First-principles data

D019 Ti3In in P63/mmc, (10-11) surface, ending in 2 Ti over TiIn | DFT (r2SCAN) | outer atoms move out from slab middle (Ti) -0.27 Å
Pr₃RuI₃(101̄) surface in No. 11, outermost layer 2 I, subsurface 2 Pr | r2SCAN+rVV10 | outer atoms move out from slab middle (I) -0.07 Å
Ca₄MgTe₅(0001) surface in No. 166, outermost layer a half layer of Mg, subsurface Te | r2SCAN+rVV10 | outer atoms move out from slab middle (Mg) -0.97 Å
C18H20N4NiO6 in P-1, (001) surface, ending in H over H, C, H, N, 2 C, CH, 2 C and N | r2SCAN+rVV10 | outer atoms move out from slab middle (H) -0.03 Å
HgAs₂(001) surface in No. 12, outermost layer As, subsurface Hg | r2SCAN+rVV10 | outer atoms move out from slab middle (As) 0.02 Å
FeCoAl₂(112) surface in No. 139, outermost layer FeCoAl₂, subsurface FeCoAl₂ | DFT (r2SCAN) | outer atoms move out from slab middle (Fe) -0.03 Å | outer atoms move out from slab middle (Co) -0.09 Å | outer atoms move out from slab middle (Al) 0.12 Å
In₇Cr₉S₂₄(010) surface in No. 8, outermost layer In, subsurface 2 S, InCr₂S₄, 2 S, Cr and CrS | DFT (r2SCAN) | outer atoms move out from slab middle (In) 0.03 Å
Sr₃Ni₄Ge₄(010) surface in No. 71, outermost layer Sr₃Ni₄Ge₄, subsurface Sr₃Ni₄Ge₄ | DFT (r2SCAN) | outer atoms move out from slab middle (Sr) -0.05 Å
SrAg₂SiSe₂S₂(100) surface in No. 5, outermost layer Ag, subsurface SeS | DFT (r2SCAN) | outer atoms move out from slab middle (Ag) -0.28 Å
PrCrB₄(110) surface in No. 55, outermost layer PrB, subsurface B | DFT (r2SCAN) | outer atoms move out from slab middle (B) -0.15 Å | outer atoms move out from slab middle (Pr) 0.09 Å
La₂Y₃Ni₂(201̄) surface in No. 12, outermost layer La, subsurface Y | DFT (r2SCAN) | outer atoms move out from slab middle (La) -0.24 Å
CaNiSn₂(001) surface in No. 63, outermost layer Sn, subsurface CaNi | DFT (r2SCAN) | outer atoms move out from slab middle (Sn) -0.13 Å
CaFe₂Si₂(103) surface in No. 139, outermost layer Fe, subsurface Si | DFT (r2SCAN) | outer atoms move out from slab middle (Fe) -0.25 Å
Y3Pd5 in Cmcm, (110) surface, ending in half a plane of Pd over Y | DFT (r2SCAN) | outer atoms move out from slab middle (Pd) -0.51 Å
LaNiC2 in Amm2, (100) surface, ending in half a plane of La over NiC2 | DFT (r2SCAN) | outer atoms move out from slab middle (La) -0.33 Å
Rh5B4 in P63/mmc, (10-11) surface, ending in Rh over Rh (out of RhB), B, B, B (out of RhB), Rh, B and Rh | DFT (r2SCAN) | outer atoms move out from slab middle (Rh) -0.12 Å
rock-salt MgSe(210) surface in No. 225, outermost layer a half layer of MgSe, subsurface MgSe | DFT (r2SCAN) | outer atoms move out from slab middle (Mg) -0.24 Å | outer atoms move out from slab middle (Se) 0.14 Å
Zn₂VO(PO₄)₂(310) surface in No. 108, outermost layer O, subsurface O, O and ZnOP | r2SCAN+U | outer atoms move out from slab middle (O) 0.04 Å
K2HfF6 in Fm-3m, (111) surface, ending in KF3 over Hf | DFT (r2SCAN) | outer atoms move out from slab middle (F) -0.06 Å | outer atoms move out from slab middle (K) -0.33 Å
chalcopyrite MgSnAs₂(101) surface, outermost layer a half layer of As, subsurface Mg, As and Sn | r2SCAN+rVV10 | outer atoms move out from slab middle (As) -0.35 Å
Sr4IrO6 in R-3c, (11-20) surface, ending in 2 Sr over 2 O | DFT (r2SCAN) | outer atoms move out from slab middle (Sr) -0.26 Å
SrPd₂Al₅(103) surface in No. 71, outermost layer Pd, subsurface 2 Al | DFT (r2SCAN) | outer atoms move out from slab middle (Pd) -0.17 Å
Mg₅In₅Ga₂(311) surface in No. 12, outermost layer Mg₅In₅Ga₂, subsurface Mg₅In₅Ga₂ | DFT (r2SCAN) | outer atoms move out from slab middle (Mg) -0.06 Å | outer atoms move out from slab middle (Ga) -0.14 Å
LaNi₂Si₂(101) surface in No. 139, outermost layer a half layer of La, subsurface Ni | DFT (r2SCAN) | outer atoms move out from slab middle (La) -0.16 Å
K₂Hg₇(0001) surface in No. 164, outermost layer a half layer of Hg, subsurface K | DFT (r2SCAN) | outer atoms move out from slab middle (Hg) -0.20 Å
V₅Te₄(201̄) surface in No. 12, outermost layer Te, subsurface V | DFT (r2SCAN) | outer atoms move out from slab middle (Te) 0.06 Å
CsFeCl₄(001) surface in No. 62, outermost layer Cl, subsurface Cl and CsCl₂ | r2SCAN+U+rVV10 | outer atoms move out from slab middle (Cl) 0.10 Å
Zn₅SeS₄(1110) surface in No. 119, outermost layer Zn₅SeS₄, subsurface Zn₅SeS₄ | DFT (r2SCAN) | outer atoms move out from slab middle (Zn) -0.44 Å | outer atoms move out from slab middle (S) 0.10 Å | outer atoms move out from slab middle (Se) 0.27 Å
Ba(SCN)₂(100) surface in No. 15, outermost layer S, subsurface C | DFT (r2SCAN) | outer atoms move out from slab middle (S) -0.01 Å
K₂Na(CO₃)(HCO₃)·2H₂O(011) surface in No. 62, outermost layer OH, subsurface H | r2SCAN+rVV10 | outer atoms move out from slab middle (H) 0.10 Å | outer atoms move out from slab middle (O) -0.29 Å
LaNi₃In₆(011) surface in No. 59, outermost layer La, subsurface In | DFT (r2SCAN) | outer atoms move out from slab middle (La) -0.29 Å
HfRh4Al3 in R-3m, (10-11) surface, ending in half a plane of Al over Rh and Al | DFT (r2SCAN) | outer atoms move out from slab middle (Al) -0.33 Å